{"formula": "Si", "sg": "Fd-3m", "case": "Bi migration by the vacancy mechanism, diamond-cubic, on Si's site, paired with a vacancy of Si, charge -1, unpaired electrons: 2", "xc": "DFT (r2SCAN)", "remark": "If the spin changes on the way, to 0 unpaired electrons, the barrier in r2SCAN could be as low as 1.65 eV; If the spin changes on the way, to 0 unpaired electrons, the barrier in HSE06 could be as low as 1.52 eV", "migration energy (E_m) for three-dimensional transport [eV]": 1.94}
{"formula": "Al2O3", "sg": "R-3c", "case": "C migration by the interstitial mechanism, corundum, charge -2", "xc": "DFT (r2SCAN)", "migration energy (E_m) for three-dimensional transport [eV]": 2.14}
{"formula": "SiC", "sg": "P63mc", "case": "Ge migration by the vacancy mechanism, 4H, on Si's site, paired with a vacancy of Si, charge 0, unpaired electrons: 2", "xc": "hybrid DFT (HSE06)", "migration energy along at least the [2 1 0] direction [eV]": 5.23}
{"formula": "CaNi2P2", "sg": "I4/mmm, no. 139", "case": "Ca vacancy hopping, path: the easiest", "xc": "r2SCAN on a learned potential's paths", "barrier height for migration [eV]": 3.30}
{"formula": "ZnO", "case": "interstitial Sn diffusion, +2 charge state", "xc": "RPA+ on r2SCAN's orbitals", "remark": "this method missed its lab check", "energy barrier for diffusion within the (0 0 1) plane [eV]": 1.11}
{"formula": "zinc-blende ZnS", "case": "interstitial H diffusion, -1 charge state", "xc": "RPA+ on r2SCAN's orbitals", "remark": "this method missed its lab check", "migration energy barrier for 3D percolation [eV]": 1.05}
{"formula": "ordered zinc-blende Si0.5Ge0.5", "sg": "F-43m, no. 216", "case": "interstitial Pt diffusion, neutral", "xc": "hybrid DFT (HSE06)", "migration energy (E_m) for three-dimensional transport [eV]": 0.53}
{"formula": "ScAl3", "sg": "P63/mmc, no. 194", "case": "Al vacancy hopping, path: the easiest", "xc": "r2SCAN on a learned potential's paths", "barrier height for migration [eV]": 1.14}
{"formula": "diamond-cubic C", "case": "interstitial Mn diffusion, +1 charge state", "xc": "RPA+ on r2SCAN's orbitals", "migration energy barrier for 3D percolation [eV]": 1.96}
{"formula": "TiO2", "sg": "I41/amd", "case": "Si migration by the vacancy mechanism, anatase, on Ti's site, paired with a vacancy of Ti, charge -4", "xc": "hybrid DFT (HSE06)", "migration barrier along [1 0 0] [eV]": 2.36, "energy of the highest saddle point for an impurity jump [eV]": 1.30}
{"formula": "CdTe", "case": "interstitial Cr diffusion, +1 charge state, unpaired electrons: 5", "xc": "DFT (r2SCAN)", "remark": "The lowest form's or the saddle's largest moves, in the smaller cell and then in HSE06, add up to over 0.8 Å, so HSE06's value is less sure; this method missed its lab check", "migration energy barrier for 3D percolation [eV]": 0.25}
{"formula": "B20 PtAl", "case": "interstitial Al diffusion, path: the easiest", "xc": "r2SCAN on a learned potential's paths", "barrier height for migration [eV]": 0.14}
{"formula": "zinc-blende BN", "case": "interstitial Ni diffusion, +2 charge state, unpaired electrons: 2", "xc": "RPA+ on r2SCAN's orbitals", "remark": "this method missed its lab check", "migration energy barrier for 3D percolation [eV]": 1.26}
{"formula": "ordered zinc-blende In0.5Ga0.5As", "case": "interstitial Cr diffusion, +1 charge state, unpaired electrons: 5", "xc": "hybrid DFT (HSE06)", "energy barrier for diffusion within the (0 0 1) plane [eV]": 0.42}
{"formula": "wurtzite BeO", "sg": "P63mc, no. 186", "case": "interstitial Be diffusion, ion charge: 2, path: the easiest", "xc": "r2SCAN on a learned potential's paths", "barrier height for migration [eV]": 0.35}
{"formula": "rutile GeO2", "case": "interstitial Li diffusion, +1 charge state", "xc": "DFT (r2SCAN)", "remark": "this method missed its lab check", "migration barrier along [0 0 1] [eV]": 0.00}
{"formula": "GaSb", "case": "interstitial Pd diffusion, neutral", "xc": "DFT (r2SCAN)", "migration energy barrier for 3D percolation [eV]": 0.35}
{"formula": "ZrO2", "case": "In migration by the interstitial mechanism, monoclinic, charge +1", "xc": "hybrid DFT (HSE06)", "remark": "this method missed its lab check", "energy barrier for diffusion within the (1 0 0) plane [eV]": 2.07}
{"formula": "YF3", "case": "H migration by the interstitial mechanism, orthorhombic, charge +1", "xc": "hybrid DFT (HSE06)", "remark": "this method missed its lab check", "energy barrier for diffusion within the (0 1 0) plane [eV]": 0.41}
{"formula": "In2O3", "case": "Mg migration by the vacancy mechanism, bixbyite, on In's site, paired with a vacancy of In, charge -4", "xc": "RPA+ on r2SCAN's orbitals", "remark": "The guest and the vacancy have formal charges of one sign, so they may repel, and be kept together only by the definition; this method missed its lab check", "migration energy barrier for 3D percolation [eV]": 2.01}
{"formula": "Zr5GaSn3", "sg": "P63/mcm, no. 193", "case": "Zr vacancy hopping, path: the easiest", "xc": "r2SCAN on a learned potential's paths", "barrier height for migration [eV]": 1.78}
{"formula": "bixbyite Sc2O3", "sg": "Ia-3, no. 206", "case": "interstitial Ta diffusion, +5 charge state", "xc": "hybrid DFT (HSE06)", "remark": "r2SCAN's barrier changed by -0.33 eV from the smaller supercell to the larger, so it may not be converged in the cell's size", "migration energy (E_m) for three-dimensional transport [eV]": 3.11}
{"formula": "Co", "sg": "P63/mmc", "case": "H migration by the interstitial mechanism, hcp", "xc": "DFT (r2SCAN)", "remark": "In r2SCAN this host's supercell distorts by itself, as its close-packed layers shift by about 0.02 Å into pairs, which gains about 0.3 eV", "migration energy (E_m) for three-dimensional transport [eV]": 0.57}
{"formula": "HfO2", "sg": "P21/c", "case": "As migration by the interstitial mechanism, monoclinic, charge +3", "xc": "DFT (r2SCAN)", "migration barrier along [1 0 1] [eV]": 3.31, "upper bound for the barrier height of long-range 3-D migration [eV]": 3.48}
{"formula": "ordered BaZr0.125Ti0.875O3", "sg": "I4mm, no. 107", "case": "O vacancy hopping, ion charge: -2, path: the easiest", "xc": "HSE06 on a learned potential's paths", "barrier height for migration [eV]": 0.66}
{"formula": "zinc-blende BAs", "sg": "F-43m, no. 216", "case": "interstitial Ge diffusion, neutral", "xc": "DFT (r2SCAN)", "migration energy (E_m) for three-dimensional transport [eV]": 2.00}
{"formula": "orthorhombic Si2N2O", "case": "interstitial Zn diffusion, +2 charge state", "xc": "hybrid DFT (HSE06)", "remark": "this method missed its lab check", "migration barrier along [0 0 1] [eV]": 0.60}
{"formula": "ZnSe", "sg": "F-43m", "case": "Cu migration by the interstitial mechanism, zinc-blende, charge +1", "xc": "hybrid DFT (HSE06)", "migration energy (E_m) for three-dimensional transport [eV]": 0.29}
{"formula": "AlN", "case": "Cr migration by the interstitial mechanism, wurtzite, charge +3, unpaired electrons: 3", "xc": "RPA+ on r2SCAN's orbitals", "remark": "this method missed its lab check", "energy barrier for diffusion within the (0 0 1) plane [eV]": 2.47}
{"formula": "Ba3In2O6", "sg": "I4/mmm, no. 139", "case": "interstitial O diffusion, ion charge: -2, path: the easiest", "xc": "r2SCAN on a learned potential's paths", "barrier height for migration [eV]": 0.98}
{"formula": "ZrTaN", "sg": "P4/nmm, no. 129", "case": "N vacancy hopping, path: the easiest", "xc": "r2SCAN on a learned potential's paths", "barrier height for migration [eV]": 2.32}
{"formula": "L12 FePd3", "sg": "Pm-3m", "case": "Pd migration by the vacancy mechanism, path: the easiest", "xc": "r2SCAN on a learned potential's paths", "barrier height for migration [eV]": 0.87}